Simulation summary

Ag2ZnTiSe4 [I-42m, No. 121] (temperature: 600, bands: hse06, carriers: holes, doping: 19) was studied in strained cells' levels (r2SCAN, without spin-orbit coupling), where its hole deformation potential equals 1.9 eV. GdLuO3 [Pba2, No. 32] was studied in DFT-r2SCAN (remark: the magnetic order is undecided), where its magnetic moment equals 0.00 Bohr magnetons per atom. BaSrZr2SeS5 [Pmc2_1, No. 26] (gap: own, wavelength: 1550, thickness: 500) was studied in DFT-r2SCAN, where its calculated energy of the absorption threshold above the fundamental gap equals 0.12 eV, its calculated Kane parameter Ep for the transition across the lowest direct bandgap equals 0.00 eV, its RI at 1550 nm equals 2.84 and its optical anisotropy Δn (1550 nm) equals 0.104. Within r2SCAN+rVV10, Tl2Ge2Te3 [C2/c, No. 15] is found to have a theoretical density of 6.99 g/cm3, an energy above the convex hull of competing phases of 93 meV/atom and a cohesive energy of the solid of 3.01 eV/atom. SbSe2 [C2/m] was studied in HSE06, with r2SCAN's spin-orbit correction, where its calculated bandgap of the photodiode absorber equals 1.11 eV. NbV3O8 [Cm, No. 8] (temperature: 300) was studied in Boltzmann equation in the hybrid HSE06, where its mean frequency-normalised phonon linewidth at 300 K from HSE06 Boltzmann transport equals 1.98 % and its HSE06 BTE fraction of phonon thermal conductivity arising from intermode tunneling at 300 K equals 5.94 %. CuSbTeSe [Pnma] (temperature: 300) was studied in DFT-PBEsol, where its phonon thermal conductivity κph in the best heat-conducting direction at 300 K (Boltzmann transport, PBEsol functional) equals 1.50 W/m·K, its average lattice thermal conductivity of the isotopically pure crystal at 300 K (BTE, PBEsol) equals 0.91 W/m·K, its τ_4ph⁻¹/τ_tot⁻¹ of heat-carrying modes (300 K, BTE, PBEsol) equals 15.9 %, its phonon mean free path at 50% cumulative lattice thermal conductivity at 300 K (BTE, PBEsol) equals 10.5 nm, its a-axis lattice thermal conductivity at 300 K (BTE, PBEsol) equals 0.74 W/m·K and its κL along b at 300 K (BTE, PBEsol) equals 1.50 W/m·K. Within phonons alone in PBEsol, with the spins held in order, at 300 K, Fe5Co4Al [Amm2, No. 38] is found to have a phonon-limited electrical resistivity at 300 K of 5.57 micro-ohm cm and an electronic mean free path ℓ (300 K, phonon scattering only) of 29.3 nm. Within DFT-PBEsol, Bi2GeO5 [Cmc2_1, No. 36] is found to have a G-modulus of 43 GPa and a Young's modulus of 108 GPa. PtZn4 [Cmcm, No. 63] was studied in DFT-r2SCAN, where its volume equals 14.0 Å^3/atom. LuPtP [F-43m] was studied in r2SCAN+rVV10, where its magnetic moment equals 0.00 Bohr magnetons per atom. Within r2SCAN+U, a (101)-oriented surface of Cu2Ta4O11 [C2, No. 5] (remark: perhaps lowered by a distortion) is found to have a surface energy γ of 1.15 J m-2. HgZrHSCl [P3m1] was studied in r2SCAN+rVV10, where its G-modulus equals 18 GPa and its Young's modulus equals 46 GPa. Within r2SCAN+U+rVV10, SrNiO3 (strontium nickelate) [C2/m, No. 12] is found to have a G-modulus of 54 GPa and a Young's modulus of 141 GPa. Within DFT-r2SCAN, Hf2S [P63/mmc] is found to have an E_form of -1.17 eV/atom. Within DFT-r2SCAN, MnNi7 [Fm-3m, No. 225] is found to have a magnetic moment of 1.07 Bohr magnetons per atom.